DFT results

Calculations on a Si atom (bonded to 2 O at 1.74 to 1.96 Å, 2 C at 1.93 to 1.99 Å and 1 Si at 2.38 Å; 1.7 Å from the defect's centre; 0.5 Å into the 4H-SiC from the interface) at a C vacancy (charge 0; 0.8 Å into the 4H-SiC from the interface) in a stack of SiO₂ on a 4H-SiC(11-20) substrate with r²SCAN ΔSCF on HSE06 geometries (remark: atoms' shifts narrowly missed their lab check; one small model of the interface; atoms move off their sites; the frozen core made Si's shifts 12% too large in test molecules) yield a Si 2p CLS vs. the mean BE inside defect-free 4H-SiC of 0.66 eV.

With HSE06 ΔSCF, we obtain for a Si atom (bonded to 4 O at 1.53 to 1.68 Å; 1.5 Å from the defect's centre; 4.0 Å into the amorphous SiO2 from the interface) at an O dangling bond (backed by one Si) (charge -1; 5.4 Å into the amorphous SiO2 from the interface) in a stack of 1.5% biaxially compressed SiO₂/Si(001) (remark: atoms' shifts narrowly missed their lab check; one small model of the interface; the frozen core made Si's shifts 12% too large in test molecules) a change in the same atom's Si 2p binding energy on introducing the defect of -2.75 eV.

Calculations on a Si atom (bonded to 2 N at 1.84 to 1.85 Å and 2 Si at 2.35 to 2.54 Å; 1.5 Å from the defect's centre; 1.4 Å into the amorphous Si4O5N2 from the interface) at an N vacancy (charge +1; 1.6 Å into the amorphous Si4O5N2 from the interface) in a stack of Si4O5N2 on Si(001) with HSE06 ΔSCF (remark: atoms' shifts narrowly missed their lab check; one small model of the interface; the frozen core made Si's shifts 12% too large in test molecules; includes this model's interface dipole) yield a Si 2p CLS vs. the average BE inside defect-free Si of 2.57 eV.

Calculations on a Si atom (bonded to 4 O at 1.61 to 1.63 Å; 5.2 Å from the defect's centre; 1.4 Å into the amorphous SiO2 from the interface) at interstitial H (charge 0; spin moment 1 μB; 0.9 Å into the amorphous SiO2 from the interface) in a stack of SiO₂/Si₀.₇₅Ge₀.₂₅(001) stack with the Si₀.₇₅Ge₀.₂₅ coherently strained to silicon with HSE06 ΔSCF (remark: atoms' shifts narrowly missed their lab check; one small model of the interface; the alloy is an ordered stand-in; the mean of any spin-split line; the frozen core made Si's shifts 12% too large in test molecules) yield a change in the same atom's Si 2p binding energy on introducing the defect of -0.02 eV.

Calculations on a Si atom (bonded to 1 H at 1.48 Å, 2 N at 1.73 to 1.75 Å and 1 Si at 2.41 Å; bonded to the added H; 0.2 Å into the amorphous Si3N4 from the interface) at interstitial H (charge -1; 0.8 Å into the Si from the interface) in a stack of Si(001)–Si₃N₄ interface with HSE06 ΔSCF (remark: atoms' shifts narrowly missed their lab check; one small model of the interface; the frozen core made Si's shifts 12% too large in test molecules) yield a change in the same atom's Si 2p binding energy on introducing the defect of -1.27 eV.

With HSE06 ΔSCF, we obtain for a Si atom (bonded to 1 O at 1.61 Å, 2 N at 1.67 to 1.81 Å and 1 Br at 2.19 Å; bonded to the added Br; 0.7 Å into the amorphous Si3N4 from the interface) at a Si dangling bond (backed by two N and one O) with added Br (charge 0; 0.2 Å into the amorphous SiO2 from the interface) in a stack of SiO₂/Si₃N₄ interface (remark: atoms' shifts narrowly missed their lab check; one small model of the interface; the frozen core made Si's shifts 12% too large in test molecules) a change in the same atom's Si 2p binding energy on introducing the defect of 0.61 eV.

Calculations on a Si atom (bonded to 3 Si at 2.35 to 2.42 Å; 3.5 Å from the defect's centre; 3.4 Å into the Si from the interface) at a Si vacancy (charge -2; 3.4 Å into the Si from the interface) in a stack of pseudomorphic Si₀.₅Ge₀.₅ layer on the Si(001) substrate with HSE06 ΔSCF (remark: atoms' shifts narrowly missed their lab check; one small model of the interface; the frozen core made Si's shifts 12% too large in test molecules; includes this model's interface dipole) yield a ΔEB(Si 2p) with respect to the mean EB inside the Si₀.₅Ge₀.₅ without the defect of -0.91 eV.

Calculations on a Si atom (bonded to 4 N at 1.77 to 1.91 Å; 3.5 Å from the defect's centre; 1.4 Å into the amorphous Si3N4 from the interface at the N face (000-1) of GaN) at interstitial H (charge +1; 0.2 Å into the amorphous Si3N4 from the interface at the N face (000-1) of GaN) in a stack of polar-oriented GaN with Si₃N₄ overlayers with PBEsol ΔSCF on HSE06 geometries (remark: atoms' shifts narrowly missed their lab check; one small model of the interface; the frozen core made Si's shifts 12% too large in test molecules) yield a change in the same atom's Si 2p binding energy on introducing the defect of 0.28 eV, an initial-state part of the defect-induced Si 2p BE shift (same atom, with vs. without the defect) of 0.29 eV and a final-state contribution to the Si 2p core-level shift relative to the same atom without the defect of -0.01 eV.

With r²SCAN ΔSCF on HSE06 geometries, we obtain for a Si atom (bonded to 4 O at 1.61 to 1.67 Å; 3.8 Å from the defect's centre; 0.8 Å into the amorphous SiO2 from the interface) at interstitial O (charge +2; 1.8 Å into the amorphous HfO2 from the interface) in a stack of HfO₂ on SiO₂ (both amorphous) (remark: atoms' shifts narrowly missed their lab check; one small model of the interface; includes a wider rearrangement of the stack; atoms move off their sites; the frozen core made Si's shifts 12% too large in test molecules) a change in the same atom's Si 2p binding energy on introducing the defect of 0.63 eV.

With LAK ΔSCF on r²SCAN geometries, we obtain for an added Si atom (bonded to 9 Ru at 2.48 to 2.82 Å; in the electrode's outer plane) at Si on Ru's site (in the electrode's outer plane) in a stack of amorphous SiO₂ sandwiched between Ru(0001) electrodes with 1.1 additional O atoms/nm² (remark: atoms' shifts narrowly missed their lab check; one small model of the interface; the shift's zero is unsure by a few tenths of an eV; the frozen core made Si's shifts 12% too large in test molecules) a shift in the silicon 2p core-electron binding energy from its mean between 3 and 5.5 Å from the metal in defect-free amorphous SiO₂ of -4.23 eV.

Calculations on a Si atom (bonded to 3 N at 1.64 to 1.69 Å; 2.1 Å from the defect's centre; 1.8 Å into the amorphous Si3N4 from the interface at the metal face (0001) of Al0.25Ga0.75N) at an N vacancy (charge +3; 1.2 Å into the amorphous Si3N4 from the interface at the metal face (0001) of Al0.25Ga0.75N) in a stack of polar-oriented Al₀.₂₅Ga₀.₇₅N with Si₃N₄ overlayers with HSE06 ΔSCF (remark: atoms' shifts narrowly missed their lab check; one small model of the interface; the frozen core made Si's shifts 12% too large in test molecules) yield a Si 2p CLS vs. mean BE inside defect-free a-Si₃N₄ of 1.51 eV.

Calculations on a Si atom (bonded to 3 O at 1.60 to 1.65 Å and 1 Si at 2.39 Å; 1.3 Å from the defect's centre; 6.2 Å into the amorphous HfSiO4 from the interface) at an O vacancy (charge 0; 5.7 Å into the amorphous HfSiO4 from the interface) in a stack of Si(001)–HfSiO₄ interface with HSE06 ΔSCF (remark: atoms' shifts narrowly missed their lab check; one small model of the interface; the frozen core made Si's shifts 12% too large in test molecules; includes this model's interface dipole) yield a Si 2p CLS vs. the average BE inside defect-free Si of 2.52 eV.

Calculations on a Si atom (bonded to 4 O at 1.58 to 1.65 Å; 3.3 Å from the defect's centre; 0.7 Å into the amorphous SiO2 from the interface) at interstitial H (charge -1; 0.5 Å into the amorphous SiO2 from the interface) in a stack of amorphous Hf0.5Zr0.5O2 on amorphous SiO2 with HSE06 ΔSCF (remark: atoms' shifts narrowly missed their lab check; one small model of the interface; includes a wider rearrangement of the stack; the frozen core made Si's shifts 12% too large in test molecules) yield a change in the same atom's Si 2p binding energy on introducing the defect of 0.40 eV.

Calculations on Ga on the Si site next to a missing C atom in 4H-silicon carbide (4H polytype, charge -1, on the C site with 4 Si at 1.89 Å and the Si site with 4 C at 1.89 to 1.90 Å, atom: Si with 3 C at 1.88 to 1.97 Å, 1.9 Å from the defect) with HSE06 ΔSCF on r²SCAN geometries (remark: such values missed their lab check; the frozen core may make Si's shifts 10 to 20% too large) yield a Si 2p BE shift referenced to the same crystallographic site in the pristine host of -1.28 eV and a Si 2p binding energy minus its site-averaged value in the defect-free lattice of -1.26 eV.

With PBEsol ΔSCF on r²SCAN geometries, we obtain for Ge on Al's site next to Si on Al's site in wurtzite AlN (P63mc) (charge 0, atom: Si with 4 N at 1.70 to 1.80 Å, part of the defect) (remark: such values missed their lab check; the frozen core may make Si's shifts 10 to 20% too large) a Si 2p binding energy minus that of silicon substituting for aluminum in charge state +1 of -0.79 eV.

With HSE06 ΔSCF, we obtain for a Si atom (bonded to 3 O at 1.61 to 1.63 Å and 1 Si at 2.41 Å; 1.2 Å from the defect's centre; 4.6 Å into the amorphous SiO2 from the interface) at an O vacancy (charge 0; 4.3 Å into the amorphous SiO2 from the interface) in a stack of SiO₂/GaN(1-100) interface (remark: atoms' shifts narrowly missed their lab check; one small model of the interface; the frozen core made Si's shifts 12% too large in test molecules) a change in the same atom's Si 2p binding energy on introducing the defect of -0.73 eV.

Calculations on a Si atom (bonded to 3 Si at 2.35 to 2.40 Å; 2.1 Å from the defect's centre; 7.6 Å into the Si from the other interface) at a Si vacancy (charge -1; spin moment 1 μB; 7.5 Å into the Si from the interface) in a stack of pseudomorphic Si₀.₇₅Ge₀.₂₅ layer on the Si(001) substrate with HSE06 ΔSCF (remark: atoms' shifts narrowly missed their lab check; one small model of the interface; the mean of any spin-split line; includes a move of the unpaired electrons, which photoemission may not show; the frozen core made Si's shifts 12% too large in test molecules; includes this model's interface dipole) yield a ΔEB(Si 2p) with respect to the mean EB inside the Si₀.₇₅Ge₀.₂₅ without the defect of -1.00 eV.

With r²SCAN ΔSCF, we obtain for a Si atom (bonded to 3 O at 1.66 to 1.69 Å and 1 Ti at 2.87 Å; 1.1 Å from the defect's centre; 3.0 Å into the amorphous SiO2 from the electrode's outer plane) at an O vacancy (2.0 Å into the amorphous SiO2 from the electrode's outer plane) in a stack of TiN(001)/a-HfO₂/a-SiO₂/TiN(001) with 1.7 nm⁻² of excess O (remark: atoms' shifts narrowly missed their lab check; one small model of the interface; the stack has a lower, rebuilt form; the shift's zero is unsure by a few tenths of an eV; the frozen core made Si's shifts 12% too large in test molecules) a shift in the silicon 2p core-electron binding energy from its mean between 3 and 5.5 Å from the metal in defect-free amorphous SiO₂ of -2.24 eV.